First-principles data

PET-OMAD-S (machine-learned potential) gives BaAgAuSe2 in Cmme a B0 of 51 GPa.
MS2 gives trigonal Ga₂BP₃ in P3m1 ((0001) plane strained biaxially by -2.25%) a cell volume per atom of 17 Å3/atom.
r²SCAN predicts that Y2ScInO in P4/mmm (remark: without LO-TO splitting) has a highest phonon wavenumber at q = 0 (without LO–TO splitting) of 395 cm^-1.
r²SCAN gives trigonal ScLiS₂ in P3m1 a formation enthalpy of -2.0 eV atom⁻¹.
MACE-MPA-0 (machine-learned potential) predicts that tetragonal NbPt₄ in I4/m (remark: without LO-TO splitting) has a highest phonon wavenumber at q = 0 (without LO–TO splitting) of 150 cm^-1.
r²SCAN+D4 predicts that cubic AlN in F-43m has a ⟨ε∞⟩ of 4.243, a n_avg (long-wavelength limit, mean over directions) of 2.060 and a double refraction (ne − no) of 0.000. In the lab, AlN (F-43m) shows an electronic permittivity of 4.2 (zinc blende). In the lab, AlN (P63mc) shows a refractive index of 2.11 (at 1550 nm, 300 K).
r²SCAN+D3(BJ) predicts that orthorhombic CaMgSi₃ in Pmn2₁ has a formation enthalpy of -0.1 eV atom⁻¹.
HSE06 gives tetragonal LaIr₂Al₂ in I4/mmm (remark: doubtful: it includes the strain energy of another functional's geometry) a formation enthalpy of -1.0 eV atom⁻¹.
PBEsol gives Al2PSb in R3m a theoretical bandgap energy of 0.3 eV.
r²SCAN predicts that tetragonal Zr₄AgGa in I422 has a cell volume per atom of 21 Å3/atom.
LDA predicts that Ba3CaO4 in Pm-3m (remark: doubtful: it includes the strain energy of another functional's geometry) has a ΔE_mix vs. Fm-3m BaO and Fm-3m CaO of 137.4 meV/atom.
SevenNet-0 (machine-learned potential) predicts that Rh3Pt3Au2Zn4 in I4/mmm (-1.6% uniaxial strain along [001]) (remark: without LO-TO splitting) has a highest phonon wavenumber at q = 0 (without LO–TO splitting) of 203 cm^-1.